Relaxed structures from a DFT study of the reaction N-AlH2(NEtMe2)* + NH3 → N-AlH(NH2)(NEtMe2)* + H2 (co-reactant's ligand exchange; following N-H* + AlH3(NEtMe2) → N-AlH2(NEtMe2)* + H2; the grafted Al is bonded to one N and two NH2 of the surface) on AlN(10-10), with one NH2 on each top Al and one H on each top N

They can include metastable forms, forms that only their symmetry keeps from distorting, and reference structures, such as a clean host or a free molecule. Many lattices were held, and may come from another functional. Learned potentials proposed many of the starting structures, and made any amorphous part.

A slab (49 Al, 4 C, 51 H and 62 N atoms), relaxed in r2SCAN+rVV10 with the first 72 atoms held:
166
Lattice="10.556 0 0 -4.6852 8.7729 0 0 0 32.5" pbc="T T F"
H 1.182 0.505 6
H 3.919 1.971 6
H 6.657 3.428 6
H -1.161 4.895 6
H 1.577 6.352 6
H 4.315 7.818 6
H 2.739 0.37 6.476
H 5.476 1.83 6.475
H 8.215 3.294 6.476
H 0.396 4.754 6.476
H 3.135 6.218 6.476
H 5.872 7.679 6.476
N 1.778 0.233 6.77
N 4.515 1.695 6.77
N 7.253 3.156 6.771
N -0.566 4.62 6.77
N 2.173 6.081 6.771
N 4.91 7.544 6.77
H 8.093 1.277 7.665
H 0.274 2.738 7.665
H 3.012 4.201 7.665
H 5.75 5.662 7.665
H -2.068 7.125 7.665
H 0.67 8.586 7.665
Al 1.391 0.721 8.49
Al 4.128 2.183 8.49
Al 6.866 3.645 8.49
Al -0.952 5.107 8.49
Al 1.786 6.569 8.49
Al 4.524 8.031 8.49
N 8.298 0.921 8.607
N 0.48 2.384 8.607
N 3.218 3.846 8.607
N 5.956 5.308 8.607
N -1.863 6.77 8.607
N 0.875 8.232 8.607
N 3.023 0.95 9.423
N 5.761 2.412 9.423
N -2.057 3.875 9.423
N 0.681 5.337 9.423
N 3.418 6.799 9.423
N -4.4 8.261 9.423
Al 6.633 0.752 9.457
Al 9.371 2.214 9.457
Al 1.553 3.676 9.457
Al 4.29 5.138 9.457
Al 7.028 6.6 9.457
Al -0.79 8.062 9.457
Al 0.003 0.001 11.213
N 6.924 0.212 11.232
Al 2.741 1.463 11.213
N -0.894 1.674 11.232
Al 5.479 2.925 11.213
N 1.843 3.136 11.232
Al -2.339 4.387 11.213
N 4.581 4.598 11.232
Al 0.398 5.849 11.213
N -3.237 6.06 11.232
Al 3.136 7.311 11.213
N -0.499 7.522 11.232
Al 5.278 0.001 12.131
N 1.648 0.213 12.116
Al 8.016 1.463 12.131
N 4.386 1.676 12.116
Al 0.198 2.925 12.131
N 7.124 3.138 12.116
Al 2.936 4.387 12.131
N -0.694 4.6 12.116
Al 5.673 5.849 12.131
N 2.043 6.062 12.116
Al -2.145 7.311 12.131
N 4.781 7.524 12.116
Al 1.372 0.732 13.906
N 8.294 0.944 13.916
Al 4.109 2.193 13.906
N 0.476 2.404 13.919
Al 6.845 3.654 13.908
N 3.215 3.865 13.918
Al -0.974 5.119 13.904
N 5.953 5.328 13.921
Al 1.766 6.578 13.905
N -1.869 6.792 13.917
Al 4.503 8.043 13.904
N 0.871 8.254 13.919
Al 6.652 0.729 14.818
N 3.022 0.942 14.811
Al 9.383 2.194 14.817
N 5.753 2.402 14.813
Al 1.566 3.657 14.812
N -2.066 3.868 14.806
Al 4.306 5.119 14.815
N 0.669 5.327 14.794
Al -3.511 6.58 14.82
N 3.415 6.792 14.793
Al -0.775 8.037 14.816
N -4.404 8.254 14.801
Al 10.536 0.024 16.572
N 6.932 0.215 16.603
Al 2.734 1.479 16.587
N 9.654 1.674 16.604
Al 5.469 2.934 16.591
N 1.854 3.133 16.604
Al -2.349 4.413 16.581
N 4.584 4.587 16.611
Al 0.416 5.872 16.582
N -3.228 6.068 16.613
Al 3.098 7.308 16.58
N -0.507 7.516 16.604
N 1.643 0.202 17.426
N 7.135 3.128 17.434
N -0.679 4.576 17.404
N 2.032 6.074 17.439
N 4.786 7.5 17.39
Al 8.018 1.447 17.55
N 4.41 1.623 17.463
Al 0.209 2.897 17.517
Al 2.911 4.433 17.467
Al 5.685 5.83 17.52
Al -2.136 7.314 17.542
Al 0.63 8.701 17.514
H 1.478 0.588 18.366
H 4.242 1.942 18.421
H 6.93 3.46 18.385
H -0.755 4.865 18.385
H 4.591 7.722 18.372
N 8.102 1.074 19.324
N 0.493 2.373 19.256
N 2.976 4.289 19.334
N 5.969 5.39 19.289
N -1.894 7.018 19.325
N 0.985 8.11 19.27
Al 1.927 6.282 19.404
H -0.266 1.782 19.594
H 6.864 5.796 19.572
H 6.289 0.048 19.678
H 8.325 0.179 19.744
H 2.486 3.485 19.722
H 3.906 4.311 19.748
H 0.539 5.476 19.816
H -1.156 6.469 19.753
H 3.396 6.915 19.778
H 0.109 8.082 19.79
H 0.538 3.144 19.917
H 5.272 5.798 19.91
H 8.186 1.818 20.016
H -2.409 7.515 20.04
H 7.38 4.16 20.73
H -1.547 4.252 20.805
N 8.21 3.694 21.099
H 1.283 4.048 21.573
H 2.239 8.704 21.779
H 3.67 7.678 21.932
N 1.852 6.647 21.994
H 8.167 3.759 22.111
H 3.446 5.335 22.117
H -0.157 6.037 22.096
H 0.104 7.786 22.062
C 2.65 7.832 22.29
C 0.484 6.842 22.459
C 1.664 4.215 22.58
C 2.491 5.485 22.633
H 2.281 3.358 22.861
H 0.814 4.249 23.267
H 2.678 8.04 23.374
H 0.42 6.885 23.561
H 2.728 5.728 23.687

A slab (49 Al, 4 C, 51 H and 62 N atoms), relaxed in r2SCAN+rVV10 with the first 72 atoms held:
166
Lattice="10.556 0 0 -4.6852 8.7729 0 0 0 32.5" pbc="T T F"
H 1.182 0.505 6
H 3.919 1.971 6
H 6.657 3.428 6
H -1.161 4.895 6
H 1.577 6.352 6
H 4.315 7.818 6
H 2.739 0.37 6.476
H 5.476 1.83 6.475
H 8.215 3.294 6.476
H 0.396 4.754 6.476
H 3.135 6.218 6.476
H 5.872 7.679 6.476
N 1.778 0.233 6.77
N 4.515 1.695 6.77
N 7.253 3.156 6.771
N -0.566 4.62 6.77
N 2.173 6.081 6.771
N 4.91 7.544 6.77
H 8.093 1.277 7.665
H 0.274 2.738 7.665
H 3.012 4.201 7.665
H 5.75 5.662 7.665
H -2.068 7.125 7.665
H 0.67 8.586 7.665
Al 1.391 0.721 8.49
Al 4.128 2.183 8.49
Al 6.866 3.645 8.49
Al -0.952 5.107 8.49
Al 1.786 6.569 8.49
Al 4.524 8.031 8.49
N 8.298 0.921 8.607
N 0.48 2.384 8.607
N 3.218 3.846 8.607
N 5.956 5.308 8.607
N -1.863 6.77 8.607
N 0.875 8.232 8.607
N 3.023 0.95 9.423
N 5.761 2.412 9.423
N -2.057 3.875 9.423
N 0.681 5.337 9.423
N 3.418 6.799 9.423
N -4.4 8.261 9.423
Al 6.633 0.752 9.457
Al 9.371 2.214 9.457
Al 1.553 3.676 9.457
Al 4.29 5.138 9.457
Al 7.028 6.6 9.457
Al -0.79 8.062 9.457
Al 0.003 0.001 11.213
N 6.924 0.212 11.232
Al 2.741 1.463 11.213
N -0.894 1.674 11.232
Al 5.479 2.925 11.213
N 1.843 3.136 11.232
Al -2.339 4.387 11.213
N 4.581 4.598 11.232
Al 0.398 5.849 11.213
N -3.237 6.06 11.232
Al 3.136 7.311 11.213
N -0.499 7.522 11.232
Al 5.278 0.001 12.131
N 1.648 0.213 12.116
Al 8.016 1.463 12.131
N 4.386 1.676 12.116
Al 0.198 2.925 12.131
N 7.124 3.138 12.116
Al 2.936 4.387 12.131
N -0.694 4.6 12.116
Al 5.673 5.849 12.131
N 2.043 6.062 12.116
Al -2.145 7.311 12.131
N 4.781 7.524 12.116
Al 1.372 0.732 13.908
N 8.294 0.944 13.917
Al 4.108 2.192 13.907
N 0.476 2.403 13.92
Al 6.844 3.654 13.906
N 3.215 3.865 13.918
Al -0.973 5.119 13.904
N 5.953 5.329 13.919
Al 1.767 6.578 13.904
N -1.869 6.792 13.916
Al 4.504 8.044 13.905
N 0.871 8.253 13.919
Al 6.651 0.728 14.816
N 3.02 0.942 14.813
Al 9.383 2.192 14.818
N 5.752 2.401 14.811
Al 1.567 3.656 14.813
N -2.066 3.866 14.802
Al 4.305 5.121 14.813
N 0.672 5.327 14.792
Al -3.512 6.582 14.82
N 3.416 6.794 14.793
Al -0.776 8.036 14.817
N -4.405 8.256 14.806
Al 10.539 0.021 16.582
N 6.934 0.216 16.604
Al 2.735 1.473 16.592
N 9.653 1.672 16.61
Al 5.467 2.938 16.587
N 1.853 3.129 16.608
Al -2.351 4.418 16.574
N 4.582 4.59 16.605
Al 0.418 5.877 16.579
N -3.232 6.069 16.608
Al 3.101 7.308 16.581
N -0.506 7.518 16.601
N 1.647 0.197 17.437
N 7.134 3.134 17.427
N -0.68 4.582 17.39
N 2.036 6.075 17.439
N 4.787 7.498 17.403
Al 8.011 1.456 17.54
N 4.414 1.625 17.463
Al 0.206 2.906 17.513
Al 2.913 4.433 17.464
Al 5.689 5.826 17.524
Al 0.63 8.702 17.514
Al -2.131 7.299 17.555
H 1.488 0.552 18.388
H 4.245 1.946 18.421
H 6.906 3.486 18.368
H -0.762 4.869 18.371
H 4.586 7.717 18.384
N 8.113 1.089 19.322
N 0.416 2.43 19.281
N 2.984 4.285 19.328
N 5.96 5.313 19.268
N -1.864 7.006 19.324
N 0.941 8.084 19.269
Al 1.924 6.277 19.405
H -0.406 1.889 19.561
H 6.871 5.618 19.611
H 2.458 3.506 19.717
H 3.916 4.263 19.735
H -1.206 6.358 19.743
H 0.02 7.979 19.705
H 6.158 0.029 19.76
H 8.201 0.177 19.755
H 0.567 5.437 19.801
H 3.384 6.948 19.802
H 0.426 3.244 19.895
H 5.281 5.68 19.93
H 8.038 1.801 20.037
H -2.489 7.381 20.036
H 5.671 8.061 20.704
H 0.729 0.63 20.757
N -4.035 8.448 21.108
H 1.477 3.973 21.584
H 1.963 8.717 21.836
H 3.504 7.845 21.927
N 1.803 6.628 21.995
H -0.063 7.57 22.017
H 3.514 5.471 22.108
H -0.129 5.81 22.103
H -4.191 8.506 22.109
C 2.481 7.88 22.308
C 0.418 6.688 22.448
C 1.848 4.186 22.587
C 2.551 5.53 22.63
H 2.548 3.396 22.867
H 1.005 4.145 23.281
H 2.513 8.062 23.396
H 0.345 6.756 23.547
H 2.77 5.793 23.682

A slab (49 Al, 4 C, 51 H and 62 N atoms), relaxed in r2SCAN+rVV10 with the first 72 atoms held:
166
Lattice="10.556 0 0 -4.6852 8.7729 0 0 0 32.5" pbc="T T F"
H 1.182 0.505 6
H 3.92 1.971 6
H 6.657 3.428 6
H -1.161 4.895 6
H 1.577 6.352 6
H 4.315 7.818 6
H 2.739 0.37 6.476
H 5.476 1.83 6.475
H 8.215 3.294 6.476
H 0.396 4.754 6.476
H 3.135 6.218 6.476
H 5.872 7.679 6.476
N 1.778 0.233 6.77
N 4.515 1.695 6.77
N 7.253 3.156 6.77
N -0.566 4.62 6.77
N 2.173 6.081 6.771
N 4.91 7.544 6.77
H 8.093 1.277 7.665
H 0.274 2.738 7.665
H 3.012 4.201 7.665
H 5.75 5.662 7.665
H -2.068 7.125 7.665
H 0.67 8.586 7.665
Al 1.391 0.721 8.49
Al 4.128 2.183 8.49
Al 6.866 3.645 8.49
Al -0.952 5.107 8.49
Al 1.786 6.569 8.49
Al 4.524 8.031 8.49
N 8.298 0.921 8.608
N 0.48 2.384 8.607
N 3.218 3.846 8.607
N 5.956 5.308 8.607
N -1.863 6.77 8.607
N 0.875 8.232 8.607
N 3.023 0.95 9.423
N 5.761 2.412 9.423
N -2.057 3.875 9.423
N 0.681 5.337 9.423
N 3.418 6.799 9.423
N -4.4 8.261 9.423
Al 6.633 0.752 9.457
Al 9.371 2.214 9.457
Al 1.553 3.676 9.457
Al 4.29 5.138 9.457
Al 7.028 6.6 9.457
Al -0.79 8.062 9.457
Al 0.003 0.001 11.213
N 6.924 0.212 11.232
Al 2.741 1.463 11.213
N -0.894 1.674 11.232
Al 5.479 2.925 11.213
N 1.844 3.136 11.232
Al -2.339 4.387 11.213
N 4.581 4.598 11.232
Al 0.398 5.849 11.213
N -3.237 6.06 11.232
Al 3.136 7.311 11.213
N -0.499 7.522 11.232
Al 5.278 0.001 12.131
N 1.648 0.214 12.116
Al 8.016 1.463 12.131
N 4.386 1.676 12.116
Al 0.198 2.925 12.131
N 7.124 3.138 12.116
Al 2.936 4.387 12.131
N -0.694 4.6 12.116
Al 5.673 5.849 12.131
N 2.043 6.062 12.116
Al -2.145 7.311 12.131
N 4.781 7.524 12.116
Al 1.373 0.733 13.908
N 8.295 0.946 13.916
Al 4.109 2.193 13.909
N 0.476 2.404 13.92
Al 6.842 3.653 13.909
N 3.215 3.865 13.918
Al -0.974 5.118 13.904
N 5.954 5.328 13.919
Al 1.767 6.579 13.903
N -1.869 6.792 13.918
Al 4.504 8.045 13.903
N 0.871 8.255 13.921
Al 6.652 0.732 14.818
N 3.02 0.943 14.814
Al -1.172 2.194 14.817
N 5.75 2.403 14.818
Al 1.567 3.657 14.814
N 8.489 3.867 14.804
Al 4.306 5.12 14.812
N 0.67 5.327 14.789
Al -3.513 6.581 14.818
N 3.418 6.794 14.788
Al -0.777 8.038 14.818
N -4.404 8.256 14.804
Al 10.536 0.022 16.575
N 6.939 0.221 16.602
Al 2.744 1.478 16.596
N 9.656 1.675 16.608
Al 5.458 2.932 16.603
N 1.857 3.131 16.609
Al -2.35 4.417 16.575
N 4.584 4.591 16.604
Al 0.418 5.878 16.574
N -3.232 6.068 16.611
Al 3.102 7.311 16.574
N -0.509 7.518 16.606
N 1.644 0.199 17.431
N 7.134 3.134 17.434
N -0.678 4.58 17.387
N 2.033 6.084 17.418
N 4.789 7.498 17.397
Al 8.018 1.455 17.54
N 4.413 1.622 17.473
Al 0.21 2.908 17.512
Al 2.911 4.446 17.458
Al 5.686 5.829 17.52
Al -2.133 7.303 17.542
Al 0.633 8.706 17.511
H 1.483 0.55 18.381
H 6.908 3.445 18.385
H -0.746 4.877 18.366
H 4.578 7.71 18.379
H 4.209 1.855 18.458
N 8.116 1.087 19.322
N 0.44 2.467 19.288
N 2.968 4.382 19.332
N 5.912 5.344 19.278
N -1.849 7.043 19.336
N 0.987 8.086 19.256
Al 1.954 6.273 19.4
H -0.296 1.838 19.609
H 6.242 0.044 19.69
H 8.269 0.178 19.745
H 2.487 3.573 19.711
H 3.919 4.352 19.699
H 6.854 5.356 19.65
H -1.142 6.407 19.701
H 0.544 5.474 19.771
H 3.412 6.983 19.753
H 0.1 8.037 19.755
H 0.384 3.292 19.884
H 5.318 5.829 19.947
H 8.145 1.804 20.034
H -2.654 7.014 19.951
H 3.081 0.26 20.235
H 2.193 1.632 20.245
N 3.139 1.267 20.408
H 3.349 1.395 21.393
H 1.534 3.927 21.561
H 2.013 8.698 21.767
N 1.85 6.608 21.932
H 3.552 7.826 21.882
H 3.559 5.445 22.042
H -0.012 7.552 21.962
H -0.082 5.791 22.052
C 2.524 7.863 22.251
C 0.467 6.669 22.392
C 1.896 4.172 22.559
C 2.602 5.514 22.572
H 2.596 3.392 22.87
H 1.049 4.147 23.249
H 2.538 8.044 23.339
H 0.402 6.741 23.492
H 2.831 5.793 23.618

A slab (49 Al, 4 C, 48 H and 61 N atoms), relaxed in r2SCAN+rVV10 with the first 72 atoms held:
162
Lattice="10.556 0 0 -4.6852 8.7729 0 0 0 32.5" pbc="T T F"
H 1.182 0.505 6
H 3.92 1.971 6
H 6.657 3.428 6
H -1.161 4.895 6
H 1.577 6.352 6
H 4.315 7.818 6
H 2.739 0.37 6.476
H 5.476 1.83 6.475
H 8.215 3.294 6.476
H 0.396 4.754 6.476
H 3.135 6.218 6.476
H 5.872 7.679 6.476
N 1.778 0.233 6.77
N 4.515 1.695 6.77
N 7.253 3.156 6.77
N -0.566 4.62 6.77
N 2.173 6.081 6.771
N 4.91 7.544 6.77
H 8.093 1.277 7.665
H 0.274 2.738 7.665
H 3.012 4.201 7.665
H 5.75 5.662 7.665
H -2.068 7.125 7.665
H 0.67 8.586 7.665
Al 1.391 0.721 8.49
Al 4.128 2.183 8.49
Al 6.866 3.645 8.49
Al -0.952 5.107 8.49
Al 1.786 6.569 8.49
Al 4.524 8.031 8.49
N 8.298 0.921 8.608
N 0.48 2.384 8.607
N 3.218 3.846 8.607
N 5.956 5.308 8.607
N -1.863 6.77 8.607
N 0.875 8.232 8.607
N 3.023 0.95 9.423
N 5.761 2.412 9.423
N -2.057 3.875 9.423
N 0.681 5.337 9.423
N 3.418 6.799 9.423
N -4.4 8.261 9.423
Al 6.633 0.752 9.457
Al 9.371 2.214 9.457
Al 1.553 3.676 9.457
Al 4.29 5.138 9.457
Al 7.028 6.6 9.457
Al -0.79 8.062 9.457
Al 0.003 0.001 11.213
N 6.924 0.212 11.232
Al 2.741 1.463 11.213
N -0.894 1.674 11.232
Al 5.479 2.925 11.213
N 1.844 3.136 11.232
Al -2.339 4.387 11.213
N 4.581 4.598 11.232
Al 0.398 5.849 11.213
N -3.237 6.06 11.232
Al 3.136 7.311 11.213
N -0.499 7.522 11.232
Al 5.278 0.001 12.131
N 1.648 0.214 12.116
Al 8.016 1.463 12.131
N 4.386 1.676 12.116
Al 0.198 2.925 12.131
N 7.124 3.138 12.116
Al 2.936 4.387 12.131
N -0.694 4.6 12.116
Al 5.673 5.849 12.131
N 2.043 6.062 12.116
Al -2.145 7.311 12.131
N 4.781 7.524 12.116
Al 1.371 0.731 13.908
N 8.295 0.945 13.916
Al 4.109 2.193 13.907
N 0.475 2.403 13.917
Al 6.845 3.655 13.908
N 3.214 3.867 13.918
Al -0.975 5.119 13.905
N 5.954 5.329 13.919
Al 1.767 6.579 13.905
N -1.87 6.792 13.919
Al 4.504 8.044 13.905
N 0.87 8.254 13.92
Al 6.652 0.731 14.816
N 3.02 0.943 14.81
Al -1.172 2.194 14.819
N 5.753 2.404 14.812
Al 1.563 3.656 14.809
N -2.066 3.869 14.808
Al 4.307 5.121 14.811
N 0.669 5.328 14.795
Al -3.512 6.579 14.823
N 3.416 6.794 14.797
Al -0.777 8.038 14.82
N -4.405 8.253 14.806
Al 10.536 0.022 16.58
N 6.933 0.218 16.6
Al 2.73 1.476 16.587
N 9.656 1.676 16.604
Al 5.471 2.94 16.59
N 1.846 3.129 16.597
Al -2.349 4.412 16.585
N 4.586 4.594 16.601
Al 0.411 5.881 16.578
N -3.235 6.063 16.616
Al 3.101 7.314 16.583
N -0.509 7.522 16.61
N 1.645 0.197 17.434
N 7.139 3.122 17.441
Al 2.915 4.419 17.448
N -0.676 4.585 17.413
N 2.034 6.071 17.434
N 4.782 7.499 17.415
Al 8.024 1.439 17.549
N 4.407 1.635 17.455
Al 0.209 2.9 17.527
Al 5.682 5.828 17.535
Al 0.632 8.72 17.52
Al -2.139 7.303 17.55
H 1.484 0.582 18.376
H 4.229 1.945 18.415
H 6.909 3.465 18.384
H -0.779 4.858 18.395
H 4.627 7.793 18.386
N 8.248 0.977 19.29
N 0.471 2.39 19.265
N 2.96 4.291 19.299
N 5.935 5.308 19.279
N -1.911 7.01 19.336
N 0.896 8.066 19.251
Al 1.9 6.251 19.358
H -0.242 1.733 19.582
H 6.865 5.553 19.614
H -0.048 7.875 19.606
H 8.047 0.067 19.693
H 2.446 3.522 19.721
H 3.87 4.337 19.745
H -1.298 6.356 19.81
H 1.308 8.73 19.912
H 8.14 1.659 20.029
H 0.512 3.127 19.964
H 0.617 5.499 20.042
H 5.289 5.698 19.962
H -2.564 7.39 20.01
H 3.194 6.896 20.11
H 4.793 2.502 20.41
H 3.822 1.081 20.849
C 4.496 1.85 21.236
H 6.834 2.941 21.282
N 5.696 1.262 21.807
H 0.358 7.353 21.932
H 3.936 2.468 21.965
C 6.632 2.319 22.159
H -1.122 8.247 22.328
H 7.57 1.882 22.514
C -0.121 7.986 22.683
C 5.405 0.441 22.983
H 6.236 2.983 22.95
H 6.368 0.125 23.396
H -0.243 7.395 23.594
H 4.908 1.055 23.762

A slab (49 Al, 4 C, 49 H and 62 N atoms), relaxed in r2SCAN+rVV10 with the first 72 atoms held:
164
Lattice="10.556 0 0 -4.6852 8.7729 0 0 0 32.5" pbc="T T F"
H 1.182 0.505 6
H 3.919 1.971 6
H 6.657 3.428 6
H -1.161 4.895 6
H 1.577 6.352 6
H 4.315 7.818 6
H 2.739 0.37 6.476
H 5.476 1.83 6.475
H 8.215 3.294 6.476
H 0.396 4.754 6.476
H 3.135 6.218 6.476
H 5.872 7.679 6.476
N 1.778 0.233 6.77
N 4.515 1.695 6.77
N 7.253 3.156 6.771
N -0.566 4.62 6.77
N 2.173 6.081 6.771
N 4.91 7.544 6.77
H 8.093 1.277 7.665
H 0.274 2.738 7.665
H 3.012 4.201 7.665
H 5.75 5.662 7.665
H -2.068 7.125 7.665
H 0.67 8.586 7.665
Al 1.391 0.721 8.49
Al 4.128 2.183 8.49
Al 6.866 3.645 8.49
Al -0.952 5.107 8.49
Al 1.786 6.569 8.49
Al 4.524 8.031 8.49
N 8.298 0.921 8.607
N 0.48 2.384 8.607
N 3.218 3.846 8.607
N 5.956 5.308 8.607
N -1.863 6.77 8.607
N 0.875 8.232 8.607
N 3.023 0.95 9.423
N 5.761 2.412 9.423
N -2.057 3.875 9.423
N 0.681 5.337 9.423
N 3.418 6.799 9.423
N -4.4 8.261 9.423
Al 6.633 0.752 9.457
Al 9.371 2.214 9.457
Al 1.553 3.676 9.457
Al 4.29 5.138 9.457
Al 7.028 6.6 9.457
Al -0.79 8.062 9.457
Al 0.003 0.001 11.213
N 6.924 0.212 11.232
Al 2.741 1.463 11.213
N -0.894 1.674 11.232
Al 5.479 2.925 11.213
N 1.843 3.136 11.232
Al -2.339 4.387 11.213
N 4.581 4.598 11.232
Al 0.398 5.849 11.213
N -3.237 6.06 11.232
Al 3.136 7.311 11.213
N -0.499 7.522 11.232
Al 5.278 0.001 12.131
N 1.648 0.213 12.116
Al 8.016 1.463 12.131
N 4.386 1.676 12.116
Al 0.198 2.925 12.131
N 7.124 3.138 12.116
Al 2.936 4.387 12.131
N -0.694 4.6 12.116
Al 5.673 5.849 12.131
N 2.043 6.062 12.116
Al -2.145 7.311 12.131
N 4.781 7.524 12.116
Al 1.372 0.73 13.906
N 8.294 0.947 13.916
Al 4.11 2.194 13.903
N 0.475 2.403 13.92
Al 6.849 3.656 13.91
N 3.214 3.867 13.918
Al -0.973 5.119 13.907
N 5.955 5.328 13.918
Al 1.765 6.577 13.907
N -1.868 6.791 13.916
Al 4.501 8.044 13.902
N 0.872 8.253 13.92
Al 6.652 0.73 14.817
N 3.025 0.942 14.801
Al 9.382 2.195 14.821
N 5.754 2.403 14.81
Al 1.564 3.655 14.814
N -2.063 3.871 14.813
Al 4.307 5.122 14.81
N 0.67 5.326 14.802
Al -3.511 6.579 14.82
N 3.415 6.794 14.795
Al -0.774 8.035 14.818
N 6.146 8.251 14.797
Al 10.534 0.025 16.568
N 6.934 0.219 16.604
Al 2.735 1.471 16.576
N 9.646 1.677 16.61
Al 5.466 2.943 16.584
N 1.854 3.127 16.605
Al -2.335 4.417 16.595
N 4.586 4.597 16.6
Al 0.412 5.871 16.593
N -3.226 6.063 16.61
Al 3.099 7.312 16.58
N -0.505 7.515 16.606
N 1.647 0.191 17.388
N 7.13 3.138 17.431
N -0.665 4.568 17.441
N 2.036 6.074 17.444
N 4.783 7.502 17.407
Al 8.009 1.457 17.545
N 4.41 1.631 17.454
Al 0.221 2.883 17.536
Al 2.915 4.422 17.452
Al 5.692 5.833 17.521
Al -2.141 7.318 17.54
Al 0.629 8.71 17.514
H 1.428 0.606 18.313
H 4.231 1.948 18.411
H 6.904 3.453 18.383
H -0.719 4.858 18.428
H 4.611 7.752 18.387
N 0.512 2.207 19.201
N 8.077 1.124 19.334
N 3.062 4.365 19.298
N 5.936 5.357 19.283
N -1.891 7.101 19.332
N 0.959 8.087 19.251
Al 1.994 6.284 19.377
H 4.034 4.45 19.599
H 6.891 5.491 19.603
H -0.288 1.774 19.651
H 0.044 7.968 19.696
H 6.175 0.026 19.754
H 8.243 0.236 19.795
H -1.313 6.379 19.754
H 1.155 2.532 19.911
H 2.643 3.675 19.92
H 8.14 1.869 20.016
H 5.35 5.853 19.952
H 3.336 7.011 19.992
H -2.642 7.346 19.966
N 0.601 5.51 20.329
H 3.183 0.863 20.54
H 0.677 4.556 20.662
H 4.394 2.131 20.777
H 0.192 6.055 21.08
C 3.626 1.533 21.289
H 1.105 0.977 21.725
N 2.578 2.465 21.718
H 5.085 0.085 21.956
H 3.933 4.028 22.049
C 4.288 0.699 22.385
C 1.456 1.797 22.358
H 0.634 2.51 22.483
C 3.083 3.551 22.545
H 2.302 4.307 22.667
H 3.575 0.024 22.865
H 4.739 1.328 23.157
H 1.702 1.391 23.353
H 3.403 3.221 23.548

A slab (49 Al, 4 C, 49 H and 62 N atoms), relaxed in r2SCAN+rVV10 with the first 72 atoms held:
164
Lattice="10.556 0 0 -4.6852 8.7729 0 0 0 32.5" pbc="T T F"
H 1.182 0.505 6
H 3.919 1.971 6
H 6.657 3.428 6
H -1.161 4.895 6
H 1.577 6.352 6
H 4.315 7.818 6
H 2.739 0.37 6.476
H 5.476 1.83 6.475
H 8.215 3.294 6.476
H 0.396 4.754 6.476
H 3.135 6.218 6.476
H 5.872 7.679 6.476
N 1.778 0.233 6.77
N 4.515 1.695 6.77
N 7.253 3.156 6.771
N -0.566 4.62 6.77
N 2.173 6.081 6.771
N 4.91 7.544 6.77
H 8.093 1.277 7.665
H 0.274 2.738 7.665
H 3.012 4.201 7.665
H 5.75 5.662 7.665
H -2.068 7.125 7.665
H 0.67 8.586 7.665
Al 1.391 0.721 8.49
Al 4.128 2.183 8.49
Al 6.866 3.645 8.49
Al -0.952 5.107 8.49
Al 1.786 6.569 8.49
Al 4.524 8.031 8.49
N 8.298 0.921 8.607
N 0.48 2.384 8.607
N 3.218 3.846 8.607
N 5.956 5.308 8.607
N -1.863 6.77 8.607
N 0.875 8.232 8.607
N 3.023 0.95 9.423
N 5.761 2.412 9.423
N -2.057 3.875 9.423
N 0.681 5.337 9.423
N 3.418 6.799 9.423
N -4.4 8.261 9.423
Al 6.633 0.752 9.457
Al 9.371 2.214 9.457
Al 1.553 3.676 9.457
Al 4.29 5.138 9.457
Al 7.028 6.6 9.457
Al -0.79 8.062 9.457
Al 0.003 0.001 11.213
N 6.924 0.212 11.232
Al 2.741 1.463 11.213
N -0.894 1.674 11.232
Al 5.479 2.925 11.213
N 1.843 3.136 11.232
Al -2.339 4.387 11.213
N 4.581 4.598 11.232
Al 0.398 5.849 11.213
N -3.237 6.06 11.232
Al 3.136 7.311 11.213
N -0.499 7.522 11.232
Al 5.278 0.001 12.131
N 1.648 0.213 12.116
Al 8.016 1.463 12.131
N 4.386 1.676 12.116
Al 0.198 2.925 12.131
N 7.124 3.138 12.116
Al 2.936 4.387 12.131
N -0.694 4.6 12.116
Al 5.673 5.849 12.131
N 2.043 6.062 12.116
Al -2.145 7.311 12.131
N 4.781 7.524 12.116
Al 1.37 0.732 13.907
N 8.294 0.944 13.916
Al 4.109 2.194 13.905
N 0.475 2.404 13.919
Al 6.847 3.655 13.909
N 3.214 3.867 13.918
Al -0.974 5.12 13.904
N 5.953 5.328 13.92
Al 1.767 6.579 13.907
N -1.869 6.793 13.915
Al 4.502 8.042 13.906
N 0.871 8.253 13.919
Al 6.652 0.729 14.817
N 3.02 0.944 14.807
Al 9.382 2.194 14.817
N 5.752 2.401 14.808
Al 1.564 3.658 14.812
N -2.062 3.871 14.806
Al 4.306 5.12 14.816
N 0.669 5.329 14.798
Al -3.511 6.58 14.82
N 3.414 6.792 14.802
Al -0.777 8.038 14.815
N -4.407 8.253 14.805
Al 10.53 0.019 16.578
N 6.933 0.214 16.602
Al 2.732 1.485 16.58
N 9.651 1.671 16.604
Al 5.475 2.938 16.588
N 1.848 3.137 16.603
Al -2.346 4.413 16.585
N 4.583 4.59 16.608
Al 0.409 5.878 16.584
N -3.228 6.069 16.609
Al 3.1 7.308 16.59
N -0.512 7.521 16.602
N 1.64 0.213 17.421
N 7.143 3.119 17.418
N -0.675 4.585 17.427
N 4.788 7.489 17.418
Al 8.014 1.448 17.549
N 4.406 1.632 17.455
Al 0.204 2.896 17.517
Al 2.918 4.428 17.466
Al 5.693 5.816 17.534
N 2.026 6.074 17.452
Al -2.145 7.319 17.535
Al 0.626 8.714 17.509
H 6.908 3.52 18.344
H 1.498 0.575 18.372
H 4.23 1.949 18.413
H -0.757 4.855 18.416
H 4.614 7.736 18.398
N 6.077 5.228 19.215
N 0.925 8.081 19.245
N 8.121 1.04 19.317
N 0.457 2.396 19.269
N 2.896 4.282 19.316
N -1.914 7.103 19.329
Al 1.932 6.272 19.386
H -0.193 1.662 19.547
H 2.323 3.501 19.642
H 6.924 5.646 19.591
H 0.001 7.978 19.677
H 6.144 0.003 19.767
H 8.195 0.127 19.754
H -1.405 6.349 19.779
H 0.291 3.154 19.927
H 3.707 4.331 19.929
H 8.223 1.757 20.023
H 5.404 5.17 19.973
H 3.3 6.937 19.986
H -2.579 7.494 19.984
H 5.322 2.444 20.384
N 0.585 5.548 20.451
H 0.855 4.755 21.022
H 0.111 6.19 21.078
C 5.301 2.223 21.455
H 6.05 1.449 21.649
H 4.323 1.807 21.711
H 6.618 3.838 21.927
N 4.685 4.565 22.022
H 6.17 6.042 22.06
H 2.945 3.393 22.202
C 5.634 3.476 22.246
H 4.515 6.629 22.302
H 2.717 5.132 22.418
C 5.211 5.821 22.538
C 3.389 4.296 22.627
H 5.71 3.242 23.326
H 5.368 5.792 23.632
H 3.463 4.165 23.723
